{"compound": "AlMeCl2 adsorbed on bare TiN(100)", "system": "molecular adsorption, coverage 0.86 nm⁻²", "method": "r2SCAN+rVV10", "shortest bond from adsorbate Cl to surface Ti [Å]": 2.65, "shortest bond from adsorbate Al to surface N [Å]": 1.89, "largest Al-Cl bond length change upon adsorption [Å]": 0.114, "largest Al-C bond length change upon adsorption [Å]": 0.027, "largest C-H bond length change upon adsorption [Å]": 0.005}
{"compound": "WCl6 adsorbate on a clean TiSi2(001) substrate (C54 phase)", "system": "molecular adsorption, coverage 0.64 nm⁻²", "method": "optB88-vdW", "remark": "the thin slab distorts; the surface is metastable, as it has a lower form; at best metastable, as a reacted form is lower in r2SCAN+rVV10", "shortest bond from adsorbate Cl to surface Ti [Å]": 2.40}
{"compound": "MoOCl4 on clean anatase TiO2(101)", "system": "molecular adsorption, coverage 0.86 nm⁻²", "method": "r2SCAN+rVV10", "remark": "partly dissociated, with a bond stretched by over 18%; at best metastable, as a reacted form is lower in r2SCAN+rVV10", "shortest bond from adsorbate Cl to surface Ti [Å]": 2.39, "shortest bond from adsorbate Mo to surface O [Å]": 1.90, "largest Mo-Cl bond length change upon adsorption [Å]": 0.572, "largest Mo-O bond length change upon adsorption [Å]": 0.007}
{"compound": "SiClI adsorbate on the Si termination of TiSi(210) (axis convention b < c < a)", "method": "rev-vdW-DF2", "shortest Cl–Ti bond length between adsorbate and surface [Å]": 2.55, "shortest Si–Ti bond length between adsorbate and surface [Å]": 2.44, "shortest bond from adsorbate Si to surface Si [Å]": 2.81, "shortest I–Ti bond length between adsorbate and surface [Å]": 2.91, "Cl–Si bond length in the adsorbate [Å]": 2.25, "Si–I bond length in the adsorbate [Å]": 2.67}